First-principles data

Q: What does r2SCAN, quasi-harmonic to first order give for BaTb<sub>2</sub>MgO<sub>5</sub> (space group Pnma)?
A: The mean linear thermal expansion coefficient at room temperature from r2SCAN is 10.2 ×10⁻⁶ K⁻¹, the average linear thermal expansion coefficient from 300 to 1000 K calculated with r2SCAN is 11.4 ×10⁻⁶ K⁻¹, the average Grüneisen parameter at room temperature (r2SCAN) is 1.67 and the α<sub>V</sub> B<sub>T</sub> (300 K, r²SCAN) is 4.05 MPa/K.

Task: estimate the r2SCAN, quasi-harmonic to first order result for V<sub>4</sub>SiC<sub>2</sub> (space group Cmcm).
Answer: mean linear thermal expansion coefficient at room temperature from r2SCAN 6.6 ×10⁻⁶ K⁻¹, average linear thermal expansion coefficient from 300 to 1000 K calculated with r2SCAN 8.0 ×10⁻⁶ K⁻¹, average Grüneisen parameter at room temperature (r2SCAN) 1.59 and α<sub>V</sub> B<sub>T</sub> (300 K, r²SCAN) 4.62 MPa/K